Simulation summary

gas-phase dissociative electron attachment e⁻ + 1-C6H12 → CH3CH2CHCH2CHCH2⁻ + H, parent molecule: 1-hexene by ωB97M-V//ωB97X-D3(BJ) (remark: not checked against measurements) => thermochemical threshold at 0 K 4.05 eV
gas-phase dissociative ionization e⁻ + WOCl4(NCMe) → WOCl4⁺ + MeCN + 2 e⁻, NCMe: acetonitrile by ωB97M-V//ωB97X-D3(BJ) (remark: not checked against measurements) => thermochemical threshold at 0 K 11.09 eV
electron-attachment-induced CO loss from gas-phase InCl₃(CO) giving InCl₃⁻ by ωB97M-V//ωB97X-D3(BJ) (remark: not checked against measurements) => thermochemical threshold at 0 K -2.09 eV
the gas-phase dissociative electron attachment e⁻ + GaMe(NMe2)2 → GaMe(NMe2)⁻ + NMe2 by ωB97M-V//ωB97X-D3(BJ) (remark: not checked against measurements) => thermochemical threshold at 0 K 1.91 eV
gas-phase dissociative ionization e⁻ + Zn(OiPr)2 → Zn(OiPr)⁺ + OiPr + 2 e⁻ by PBE0-D3(BJ)//ωB97X-D3(BJ) (remark: not checked against measurements) => thermochemical threshold at 0 K 11.52 eV
the gas-phase dissociative electron attachment e⁻ + Ga(NCO) → Ga⁻ + NCO by B2GP-PLYP-D3(BJ)//ωB97X-D3(BJ) (remark: not checked against measurements; an atom's spin-orbit lowering may be too small) => thermochemical threshold at 0 K 4.60 eV
WH₂F₂⁻ formation by electron attachment to gas-phase WH₂F₃ with loss of a neutral fluorine atom by ωB97M-V//ωB97X-D3(BJ) (remark: not checked against measurements; a ground state's spin is unsure) => thermochemical threshold at 0 K 3.78 eV
the gas-phase dissociative ionization e⁻ + WF5Cl → WF4Cl⁺ + F + 2 e⁻ by ωB97M-V//ωB97X-D3(BJ) (remark: not checked against measurements) => thermochemical threshold at 0 K 13.53 eV